Simulation summary

Calculations on rubidium beryllium fluoroborate (RbBe2(BO3)F2) (#155) with r2SCAN yield a cv at 298 K of 0.697 J g⁻¹ K⁻¹. Calculations on Cl14FeZr6 (#64) with r²SCAN+rVV10 yield a cv at 298 K of 0.439 J g⁻¹ K⁻¹. Calculations on CsGa2H8Na (#148) with r2SCAN yield a cv at 298 K of 0.557 J g⁻¹ K⁻¹. Calculations on B6Ba7NbO18 (#148) with r2SCAN yield a cv at 298 K of 0.397 J g⁻¹ K⁻¹. With r²SCAN+rVV10, we obtain for B1 cesium chloride a cv at 298 K of 0.292 J g⁻¹ K⁻¹. With r2SCAN, we obtain for Be3O4Zn (#121) a cv at 298 K of 0.757 J g⁻¹ K⁻¹. Calculations on Ga2O7V2 (#15) with r²SCAN+U yield a cv at 298 K of 0.572 J g⁻¹ K⁻¹. Calculations on Cl8H2SbTl (#2) with r²SCAN+rVV10 yield a cv at 298 K of 0.427 J g⁻¹ K⁻¹. With r2SCAN, we obtain for CuDy3GeS7 (#173) a cv at 298 K of 0.320 J g⁻¹ K⁻¹. With r²SCAN+rVV10, we obtain for CdCON2H4Cl2 (#2) a cv at 298 K of 0.638 J g⁻¹ K⁻¹. With r²SCAN+rVV10, we obtain for CdTe2Zn (#160) a cv at 298 K of 0.224 J g⁻¹ K⁻¹. Calculations on C2GdKO6 (#15) with r2SCAN yield a cv at 298 K of 0.514 J g⁻¹ K⁻¹.